Computed values

Within r2SCAN+rVV10 shifted to the HSE06 gap, Rb3Br2Cl (Immm) is found to have an E_onset (direct absorption, α = 1/μm) of 5.70 eV, a theoretical offset of the absorption onset above the band gap of 0.04 eV, an E_onset (direct absorption, α = 10/μm) of 6.54 eV, a direct contribution to the absorption coefficient at 589 nm of 0.00 per μm and an ideal solar cell efficiency for a 0.5 μm thick absorber with direct absorption only of 0.0 %.

Within r2SCAN+rVV10 shifted to the HSE06 gap, Ag2CaF12 (P-4m2, No. 115) is found to have an E_onset (direct absorption, α = 1/μm) of 3.09 eV, a theoretical offset of the absorption onset above the band gap of 0.18 eV, an E_onset (direct absorption, α = 10/μm) of 3.31 eV, a direct contribution to the absorption coefficient at 589 nm of 0.00 per μm and an ideal solar cell efficiency for a 0.5 μm thick absorber with direct absorption only of 3.8 %.